Calculated properties

Formula & Symmetry & System & experiment & Functional & Remark & Result \\
\hline
Li2HgSnSeTe3 & Cm & - & - & evGW@r2SCAN & - & calculated bandgap energy 1.62 eV \\
strontium calcium zinc chloride (SrCaZn2Cl8) & I-4, No. 82 & under +1.8% shear between [001] and [110] & - & DD-PBE0 & - & calculated bandgap energy 7.36 eV \\
GaGe2Bi & I-42d, No. 122 & - & - & PBEsol & - & V/N 27.3 A^3/atom \\
Na2Li2Cd2Se3S & C2, No. 5 & - & - & PBEsol & - & electron effective mass 0.14 m0 \\
tin lead silicide (Sn3Pb2Si3) & P3m1, No. 156 & - & - & r2SCAN+rVV10 & - & formation energy per atom 0.28 eV atom⁻¹ \\
silver thallium gallium oxide (Ag2TlGaO4) & P-3m1, No. 164 & - & - & WC & - & electronic density of states near the Fermi level (within about 0.2 eV) 0.213 states/eV per atom \\
intermetallic Lu2WMo & P4mm, No. 99 & same cell size and shape as Sc2WMo & - & r2SCAN & - & electronic density of states near the Fermi level (within about 0.2 eV) 0.660 states/eV per atom; mean magnitude of the group velocity on the Fermi surface 4.047 10⁵ m/s; intraband plasma frequency ω_p (isotropic average) 4.208 eV; unscreened plasma energy in the basal plane 4.497 eV; c-axis Drude plasma frequency 3.562 eV; ⟨ρλ⟩ (orientational average) 13.35 10⁻¹⁶ Ω m² \\
As2O2Se & I4/mmm, No. 139 & - & - & SCAN & doubtful: it includes the strain energy of another functional's geometry & formation energy per atom -0.52 eV atom⁻¹ \\
Zr2CN & Pmma, No. 51 & - & - & PBEsol & - & electronic density of states near the Fermi level (within about 0.2 eV) 0.381 states/eV per atom \\
intermetallic Mg4RhAu & P4/mmm, No. 123 & same cell size and shape as Mg4RhCu & - & LDA & - & electronic density of states near the Fermi level (within about 0.2 eV) 0.255 states/eV per atom \\
B2Al3P2As3 & R3m, No. 160 & - & - & HSE06 & - & calculated bandgap energy 1.29 eV \\
half-Heusler HfPtGe & F-43m, No. 216 & - & - & SCAN & - & calculated bandgap energy 1.42 eV \\
intermetallic WPt2Ni & I-4m2, No. 119 & - & - & r2SCAN+SOC & - & V/N 14.1 A^3/atom \\
YTa2Rh3 & P4/mmm & - & - & HSEsol & without LO-TO splitting & highest Γ-point phonon frequency 186 cm⁻¹ \\
α-quartz GeO2 & P3121 & -1.5% biaxial strain in the (0001) plane & unstrained GeO2 (hexagonal, quartz type, P3121): band gap 6.6 eV & DD-RSH-CAM & - & calculated direct gap E_g,dir 7.955 eV \\
SNF & P-421c, No. 114 & at p = 1 GPa & - & HSE06+D3(BJ) & - & calculated bandgap energy 4.82 eV \\
Li2AgPS4 & I-42m, No. 121 & - & - & r2SCAN & - & V/N 19.9 A^3/atom \\
HfSnS2Te2 & P3m1 & - & - & r2SCAN+rVV10 & - & frequency of the lowest Γ-point optical mode (negative values denote imaginary frequencies) 10.12 cm⁻¹ \\
intermetallic HfPtPdCu & I-4m2, No. 119 & - & - & r2SCAN & - & electronic density of states near the Fermi level (within about 0.2 eV) 0.349 states/eV per atom; mean magnitude of the group velocity on the Fermi surface 5.782 10⁵ m/s; intraband plasma frequency ω_p (isotropic average) 4.803 eV; unscreened plasma energy in the basal plane 4.185 eV; c-axis Drude plasma frequency 5.845 eV; ⟨ρλ⟩ (orientational average) 14.10 10⁻¹⁶ Ω m² \\
Ca2Zn2S3Se & Pm, No. 6 & - & - & r2SCAN & - & formation energy per atom -1.52 eV atom⁻¹ \\
barium palladium copper silicide (BaPdCuSi) & R3m, No. 160 & - & - & MS-B86bl & - & V/N 22.3 A^3/atom \\
strontium gallium oxide (SrGa4O7) & C2/c, No. 15 & - & - & r2SCAN & - & frequency of the lowest Γ-point optical mode (negative values denote imaginary frequencies) 74.40 cm⁻¹; mean high-frequency relative permittivity 3.111; direction-averaged n(0) 1.764 \\
BeCd2SSe2 & P3m1, No. 156 & - & - & r2SCAN & - & calculated bandgap energy 0.16 eV \\
CsRb2At3 & P-3m1, No. 164 & - & - & AM05 & - & V/N 58.4 A^3/atom \\